DFT results

* enargite-type Cu₃SbS₄, substitutional Hf on the Sb site, 1 in 4: LDA near-Fermi-level density of states (DOS, window half-width ≈ 0.4 eV) 0.352 states/eV per atom
* Ti2Rh (space group Cmcm), neutral Ti vacancy (next to 6 Rh and 8 Ti), 36-atom cell: BEEF-vdW near-Fermi-level density of states (DOS, window half-width ≈ 0.4 eV) 0.965 states/eV per atom
* Ge2 Ir3 Sc3 Si1 (space group P31m), substitutional Pd on the Ir site, 1 in 9: optB86b-vdW near-Fermi-level density of states (DOS, window half-width ≈ 0.4 eV) 0.395 states/eV per atom
* Co2 Fe7 Ni4 Pt1 (space group P2/m), substitutional Cu on the Co site, 1 in 4: r2SCAN near-Fermi-level density of states (DOS, window half-width ≈ 0.4 eV) 0.663 states/eV per atom, DOS spin polarization near EF -60.39 %, total spin moment per cell 52.09 Bohr magnetons, highest spin moment of any atom 3.068 Bohr magnetons
* Bi3 Ca5 (space group P6₃/mcm), substitutional Ge on the Bi site, 1 in 12: HSE06 near-Fermi-level density of states (DOS, window half-width ≈ 0.4 eV) 0.211 states/eV per atom
* Ba1 Cu1 (space group R3̄m): r²SCAN+SOC near-Fermi-level density of states (DOS, window half-width ≈ 0.4 eV) 0.770 states/eV per atom
* Cu2 La3 Zn7 (space group C2/m), substitutional Au on the Cu site, 1 in 6: r2SCAN near-Fermi-level density of states (DOS, window half-width ≈ 0.4 eV) 0.562 states/eV per atom
* Au1 Ca2 Sr1 (space group P4/mmm): r²SCAN+rVV10+SOC near-Fermi-level density of states (DOS, window half-width ≈ 0.4 eV) 0.835 states/eV per atom